[HSE06-D3(BJ)//r2SCAN+rVV10 with a ωB97M-V cluster correction] α-quartz SiO2(10-10) with 7.6 vicinal silanols per nm², etch step (*O)3Si(OH) + HF(g) + NH3(g) → (*O)2SiF(OH) + *OH + NH3(g) (HF breaking the Si-O back bond, with NH3 as the proton's relay), 1.31 nm² cell (remark: not checked against measurements; a better way to the gas may need less): desorption energy of the gas-phase product = 0.49 eV